At the r2SCAN meta-GGA level, TiCuTeO₆ (C2, no. 5) shows a density of 5.50 g/cm³, an energy above competing phases of 73 meV/atom and a cohesive energy of 4.75 eV/atom.

According to r2SCAN meta-GGA, UBaSiO₆ (P4₂/m, no. 84) has a density of 5.56 g/cm³, an energy above competing phases of 41 meV/atom and a cohesive energy of 6.51 eV/atom.

In experiments on BaSi (Cmcm), the density is 4.433 g/cm³ (X-ray). At the r2SCAN meta-GGA level, BaSi (P212121) shows a density of 4.38 g/cm³, an energy above competing phases of 54 meV/atom and a cohesive energy of 3.83 eV/atom.

At the optB86b-vdW level, Nb₂AlLiSe₄Cl₃ (R3, no. 146) shows a density of 4.06 g/cm³, an energy above competing phases of 31 meV/atom and a states at Fermi level of 0.27 per eV per atom.

At the r2SCAN meta-GGA level, Ba2IF3 (P4/nmm) shows a density of 5.07 g/cm³, an energy above competing phases of 10 meV/atom and a cohesive energy of 5.01 eV/atom.

At the r2SCAN+rVV10 level, SnIn₂ZnN₄ (I-42m, no. 121) shows a density of 6.76 g/cm³, an energy above competing phases of 20 meV/atom and a cohesive energy of 3.83 eV/atom.

In experiments on NaGaO2 (Pna21), the density is 3.91 g/cm³ (β-NaFeO2 type). According to r2SCAN meta-GGA, NaGaO2 (Pna21) has a density of 3.95 g/cm³, an energy above competing phases of -118 meV/atom and a cohesive energy of 4.46 eV/atom.

According to r2SCAN meta-GGA, Sn₆Ni₂Co₅Sb (P6/mmm, no. 191) (no spin) has a density of 8.84 g/cm³, a cohesive energy of 3.93 eV/atom and a states at Fermi level of 0.511 per eV per atom.

According to r2SCAN meta-GGA, Cs2MgI2Cl2 (I4/mmm) has a density of 3.89 g/cm³, an energy above competing phases of 27 meV/atom and a cohesive energy of 3.09 eV/atom.

At the optB86b-vdW level, SnHfCl₂F₄ (Cm, no. 8) shows a density of 4.75 g/cm³ and an energy above competing phases of 120 meV/atom.

According to r2SCAN meta-GGA, MgCdBe2S4 (P2221) has a density of 3.16 g/cm³, an energy above competing phases of 51 meV/atom and a cohesive energy of 3.96 eV/atom.

At the r2SCAN meta-GGA level, Sc₃AsSe₃ (I4₁32, no. 214) shows a density of 4.56 g/cm³, an energy above competing phases of 7 meV/atom and a cohesive energy of 5.07 eV/atom.

At the r2SCAN meta-GGA level, TaMgLaCaO₆ (Pc, no. 7) shows a density of 6.47 g/cm³ and a cohesive energy of 6.67 eV/atom.

According to r2SCAN+rVV10, Cd₆K₁₂Te₁₁ (Cm, no. 8) has a density of 3.85 g/cm³ and a cohesive energy of 2.58 eV/atom.

At the r2SCAN meta-GGA level, Co₂Mn₃Si₃ (P6₃/mcm, no. 193) shows a density of 6.41 g/cm³, a cohesive energy of 4.52 eV/atom and a states at Fermi level of 0.357 per eV per atom.

At the r2SCAN+rVV10 level, Al2SbAs (I-42d) shows a density of 4.04 g/cm³, an energy above competing phases of 18 meV/atom and a cohesive energy of 3.74 eV/atom.

According to r2SCAN meta-GGA, Cs2Pd3Ir6Te12 (P-31m) has a density of 8.68 g/cm³, an energy above competing phases of 115 meV/atom, a cohesive energy of 4.01 eV/atom and a states at Fermi level of 0.68 per eV per atom.

At the DFT (PBEsol) level, Be₇Cu₁₆PbGe₇SiSe₃₂ (P-42m, no. 111) shows a density of 5.53 g/cm³, an energy above competing phases of 56 meV/atom and a states at Fermi level of 0.03 per eV per atom.

At the r2SCAN meta-GGA level, Al₂Pt₃Sr (P6/mmm, no. 191) shows a density of 11.03 g/cm³, a cohesive energy of 5.44 eV/atom and a states at Fermi level of 0.224 per eV per atom.

At the r2SCAN meta-GGA level, InW₁₇As₂ (P4/nmm, no. 129) shows a density of 16.58 g/cm³, an energy above competing phases of 76 meV/atom, a cohesive energy of 7.15 eV/atom and a states at Fermi level of 0.43 per eV per atom.

According to r2SCAN meta-GGA, Ta₂C₃ (I-43d, no. 220) has a density of 13.05 g/cm³, an energy above competing phases of 725 meV/atom, a cohesive energy of 7.58 eV/atom and a states at Fermi level of 0.47 per eV per atom.

At the r2SCAN meta-GGA level, TcSn₄Ti₁₄CeO₄₀ (P1, no. 1) shows a density of 5.07 g/cm³, an energy above competing phases of 49 meV/atom and a cohesive energy of 6.30 eV/atom.

At the r2SCAN meta-GGA level, LiGdAg15Al7B8O32 (P1) shows a density of 6.13 g/cm³, an energy above competing phases of 109 meV/atom and a cohesive energy of 5.25 eV/atom.

At the r2SCAN meta-GGA level, Be₂Ru (P-62m, no. 189) shows a density of 6.27 g/cm³, an energy above competing phases of 449 meV/atom, a cohesive energy of 4.61 eV/atom and a states at Fermi level of 0.46 per eV per atom.

At the r2SCAN meta-GGA level, Ta₃Sb (P4/nmm, no. 129) shows a density of 13.43 g/cm³, an energy above competing phases of 90 meV/atom, a cohesive energy of 6.68 eV/atom and a states at Fermi level of 0.66 per eV per atom.

According to r2SCAN+rVV10, MgLi₂SiTe₂Se₂ (C2, no. 5) has a density of 3.79 g/cm³ and a cohesive energy of 3.44 eV/atom.

According to r2SCAN+rVV10, MoTa₃S₈ (P6₃/mmc, no. 194) has a density of 6.51 g/cm³, an energy above competing phases of 9 meV/atom, a cohesive energy of 5.78 eV/atom and a states at Fermi level of 0.40 per eV per atom.

At the r2SCAN+rVV10 level, Al₅GaSe₆ (C2/m, no. 12) shows a density of 3.76 g/cm³, an energy above competing phases of 30 meV/atom and a cohesive energy of 3.96 eV/atom.

According to r2SCAN+U, CmTi₂O₆ (C2/m, no. 12) has a density of 6.49 g/cm³ and an energy above competing phases of 35 meV/atom.

According to r2SCAN meta-GGA, TiCsS₂ (Immm, no. 71) (no spin) has a density of 3.15 g/cm³, a cohesive energy of 4.37 eV/atom and a states at Fermi level of 0.798 per eV per atom.

At the r2SCAN meta-GGA level, Pr10H3(SeH)3Se12 (P63/m) shows a density of 6.06 g/cm³ and an energy above competing phases of 67 meV/atom.

According to r2SCAN+rVV10, HgBeSi₂As₄ (I-4, no. 82) has a density of 5.55 g/cm³, an energy above competing phases of 55 meV/atom and a cohesive energy of 3.45 eV/atom.